DFT results

formula, case, theory, remark, energy of the molecule beside the bond before it reacts (relative to the free gas and the empty glass) [eV]
"a-SiCN:H (39 at.% H, Si₃₆N₂₂C₂₈H₅₄)", "reaction Si-CH3 + HBr → Si-Br + CH4 of one molecule with one Si-CH3 bond, at one 1.87 Å Si–C linkage selected for a low-energy final state, target Si bonded to 2 N and 2 C, leaving C to 3 H and 1 Si, with Si–C–X angles of 110°, 111° and 113°", PBE0-D3(BJ) on r2SCAN+rVV10 geometries, not checked against measurements; the glass is a bond-switching model, 0.16